r2SCAN run on amorphous In-Ga-Zn-O (In:Ga:Zn = 5:1:6), In atom (with a share of the trapped electrons; neighbours O at 2.06, 2.25 and 2.33 Å; nearest metal In at 2.88 Å; 3.65 Å from the defect) at interstitial H (charge -1; as a hydroxyl; nearest metals Zn at 2.4 Å, Zn at 2.5 Å, In at 2.7 Å, Zn at 2.9 Å and Zn at 3.3 Å) (remark: not checked against measurements; a learned potential made the glass; it may ionize in a larger cell; metals trap two of the electrons, and in HSE06 such forms are almost never as stable as charge +1; without the cell's charged background, about 0.2 eV higher per unit of positive charge; with the core hole its sign may differ) finished: initial-state In 1s binding-energy shift (relative to its element's mean in the defect-free film) = 0.52 eV, initial-state In 1s binding-energy shift (relative to the same atom without the defect) = 0.01 eV
r2SCAN run on amorphous In-Ga-Zn oxide (In:Ga:Zn = 4:1:1), In atom (bonded to 5 O; 2.04 Å from the defect) at an O vacancy (charge +2; the missing O was bonded to 2 In and 2 Zn; nearest metals In at 2.0 Å, Zn at 2.4 Å, In at 2.7 Å, Zn at 2.8 Å and In at 3.4 Å) (remark: not checked against measurements; a learned potential made the glass; includes a lasting rearrangement of the glass; without the cell's charged background, about 0.2 eV higher per unit of positive charge; with the core hole its sign may differ) finished: initial-state In 1s binding-energy shift (relative to its element's mean in the defect-free film) = 1.05 eV, initial-state In 1s binding-energy shift (relative to the same atom without the defect) = 0.67 eV